Compound & Symmetry & Case & Functional & Remark & Result \\
\hline
Pt8Cu3AgGa4 & Immm & - & LDA (VWN) & - & DOS near E$_F$ (about ±0.4 eV) 0.265 states/eV per atom \\
NiAgAs & F-43m & - & HSE06 hybrid DFT & - & calculated electronic band gap 0.00 eV \\
Rh3Ni5 & I-4m2 & - & r2SCAN meta-GGA & doubtful: it includes the strain energy of another functional's geometry & ΔH$_f$ 0.03 eV per atom \\
HgCu$_5$ & Amm2 & - & BEEF-vdW & - & calculated electronic band gap 0.00 eV \\
RhNiAgIn$_3$ & Amm2 & +1% (001) biaxial strain & r2SCAN meta-GGA & - & atomic volume 17.3 Å3/atom \\
Co$_2$NiPt$_2$ & R3m & - & AM05 & - & magnetic moment 1.03 μ_B/atom \\
VRhCoIr & Pmmm & - & MACE-MPA-0 (machine-learned potential) & - & lowest ω$_{opt}$(Γ) (< 0 if imaginary) 116.2 cm-1 \\
La$_2$ScInO$_6$ & P2$_1$/c & at 9 GPa & HSE06 hybrid DFT & - & atomic volume 13.0 Å3/atom \\
PdCu4In & F-43m & - & HSE06 hybrid DFT & - & DOS near E$_F$ (about ±0.2 eV) 0.220 states/eV per atom \\
LiSeAsS & Cm & +1% equibiaxial strain in (100), other strain components zero & HSE06 hybrid DFT & - & calculated smallest direct gap 0.998 eV; median energy of optical transitions 1.735 eV \\
Y$_2$Ni$_2$Ga$_3$ & C2/m & applied [010]–[001] shear of +1.5% & r2SCAN meta-GGA & - & mean nearest-neighbor separation 2.557 Å; min. Ni–1NN distance 2.441 Å; longest Ni–neighbour distance in the first coordination sphere 3.000 Å \\
RuIn$_3$ & P4$_2$/mnm & - & HSE06 hybrid DFT & - & calculated smallest direct gap 1.134 eV \\